At the DFT (LDA) level, hexagonal LaNi in P6$_3$/mmc, #194 shows a N(E) within ~0.2 eV of E$_F$ of 0.927 states/eV per atom and an average Fermi velocity of 3.713 10⁵ m/s.